DFT results

According to DFT-PBEsol, AsGaIn3P3 (No. 6) has a largest normal-mode wavenumber at the simulation cell's Brillouin-zone center of 343.9 1/cm and a mixing energy relative to In3GaP4 and In3GaAs4 in the Pmm2 structure of 4.072 meV atom⁻¹.
According to DFT-HSE06, Al4In2N3P3 (No. 8) has a largest normal-mode wavenumber at the simulation cell's Brillouin-zone center of 732.2 1/cm.
According to MACE-MPA-0+D3(BJ) (machine-learned potential), AsH2O6PZr (No. 156) has a largest normal-mode wavenumber at the simulation cell's Brillouin-zone center of 2496 1/cm.
At the optB88-vdW level, Al3Bi2InP2 (No. 38) shows a largest normal-mode wavenumber at the simulation cell's Brillouin-zone center of 345.7 1/cm.
At the DFT-PBEsol level, AgCl3Pb (No. 6) shows a largest normal-mode wavenumber at the simulation cell's Brillouin-zone center of 233.1 1/cm.
At the PET-MAD-S 1.6 (machine-learned potential) level, NaLi3Be2Te2S2 (Cm) shows a largest normal-mode wavenumber at the simulation cell's Brillouin-zone center of 601.5 1/cm.
According to PET-OMAD-S (machine-learned potential), Br4I2IrLiRb2 (No. 12) has a largest normal-mode wavenumber at the simulation cell's Brillouin-zone center of 271.4 1/cm and a mixing energy relative to Rb2LiIrBr6 and Rb2LiIrI6 in the P-3m1 structure of 1.208 meV atom⁻¹.
At the DFT-PBEsol level, H4PdRb2 (No. 136) shows a largest normal-mode wavenumber at the simulation cell's Brillouin-zone center of 1872 1/cm.
According to DFT-PBEsol, Mg2GeO4 (Fd-3m) has a largest normal-mode wavenumber at the simulation cell's Brillouin-zone center of 742.9 1/cm.
At the MACE-MPA-0 (machine-learned potential) level, Ca2O5W (No. 12) (in the unit cell of Sr2WO5) shows a largest normal-mode wavenumber at the simulation cell's Brillouin-zone center of 841.6 1/cm.
According to PET-OMat-S+D3(BJ) (machine-learned potential), As4Br4S3Se (No. 8) has a largest normal-mode wavenumber at the simulation cell's Brillouin-zone center of 325.4 1/cm.
According to PET-OMat-S (machine-learned potential), RuSr2 (No. 225) has a largest normal-mode wavenumber at the simulation cell's Brillouin-zone center of 139.2 1/cm.
According to DFT-HSE06, ZnCdTi4O10 (Amm2) has a largest normal-mode wavenumber at the simulation cell's Brillouin-zone center of 1002 1/cm and a mixing energy relative to ZnTi2O5 and CdTi2O5 in the Cmcm structure of 8.496 meV atom⁻¹.
According to DFT-PBEsol, GeO4PbSr2 (No. 25) has a largest normal-mode wavenumber at the simulation cell's Brillouin-zone center of 715.9 1/cm.
At the DFT-PBEsol level, AlAsB2GaN3 (No. 6) shows a largest normal-mode wavenumber at the simulation cell's Brillouin-zone center of 928.2 1/cm.
At the DFT-HSE06 level, GaN2Zr (No. 12) (remark: doubtful: the k-mesh, or the interpolation on it, may be too coarse) shows a largest normal-mode wavenumber at the simulation cell's Brillouin-zone center of 577.4 1/cm.
According to DFT-HSE06, Be2Li3NaS3Te (No. 8) has a largest normal-mode wavenumber at the simulation cell's Brillouin-zone center of 611.9 1/cm.
According to DFT-PBEsol, InGa3NP2As (Pmm2) has a largest normal-mode wavenumber at the simulation cell's Brillouin-zone center of 547.6 1/cm and a mixing energy relative to In4NP2As and Ga4NP2As in the Pmm2 structure of -24.25 meV atom⁻¹.
According to r2SCAN+D3(BJ), PS2SeZn (No. 2) has a largest normal-mode wavenumber at the simulation cell's Brillouin-zone center of 564.1 1/cm and a mixing energy relative to ZnPS3 and ZnPSe3 in the R-3 structure of 3.599 meV atom⁻¹.
According to PET-OMat-S (machine-learned potential), Ag3AlGa2Se6 (P31m) has a largest normal-mode wavenumber at the simulation cell's Brillouin-zone center of 276.0 1/cm.
According to HSE06+D3, I4NbO2Ta (No. 8) has a largest normal-mode wavenumber at the simulation cell's Brillouin-zone center of 398.4 1/cm.
At the DFT-r2SCAN level, Al8PdPt3 (No. 221) shows a largest normal-mode wavenumber at the simulation cell's Brillouin-zone center of 323.2 1/cm and a mixing energy relative to PdAl2 and PtAl2 in the Fm-3m structure of 1.351 meV atom⁻¹.
At the DFT-r2SCAN level, Mg2MoO8Sc2W (No. 12) (remark: not the ground state; doubtful: the cells may be in different spin or electronic states, so their differences needn't come from the stated change) shows a largest normal-mode wavenumber at the simulation cell's Brillouin-zone center of 656.3 1/cm.
Experiment gives MnTe (NiAs type, P63/mmc) an ordered moment of 5 μB (for Mn). According to DFT-r2SCAN, MnTe (Cmc21) has a largest normal-mode wavenumber at the simulation cell's Brillouin-zone center of 189.8 1/cm and a largest atomic spin magnetic moment of 4.477 μ_B.
At the WC level, Ag2Al3LiTe6 (No. 157) shows a largest normal-mode wavenumber at the simulation cell's Brillouin-zone center of 339.5 1/cm and a mixing energy relative to AgAlTe2 and LiAlTe2 in the P3m1 structure of -2.38 meV atom⁻¹.
At the SevenNet-0 (machine-learned potential) level, Ge2AsP (I41md) shows a largest normal-mode wavenumber at the simulation cell's Brillouin-zone center of 301.7 1/cm and a mixing energy relative to GeP and GeAs in the I4mm structure of 6.270 meV atom⁻¹.
At the DFT-PBEsol level, CuMgP (No. 129) shows a largest normal-mode wavenumber at the simulation cell's Brillouin-zone center of 343.0 1/cm.
At the DFT-r2SCAN level, S8Si3Sn (No. 81) shows a largest normal-mode wavenumber at the simulation cell's Brillouin-zone center of 569.3 1/cm and a mixing energy relative to SiS2 and SnS2 in the I-42d structure of -1.842 meV atom⁻¹.
At the MACE-MPA-0 (machine-learned potential) level, L11 CuNi (R-3m) shows a largest normal-mode wavenumber at the simulation cell's Brillouin-zone center of 269.6 1/cm.
According to EAM (force field), Ag5Au (Pmmm) has a largest normal-mode wavenumber at the simulation cell's Brillouin-zone center of 173.7 1/cm.
At the MACE-MPA-0 (machine-learned potential) level, AuCuLiPSe4 (No. 82) shows a largest normal-mode wavenumber at the simulation cell's Brillouin-zone center of 304.2 1/cm.
At the DFT-PBEsol level, CsKH2O2 (P1) shows a largest normal-mode wavenumber at the simulation cell's Brillouin-zone center of 3280 1/cm.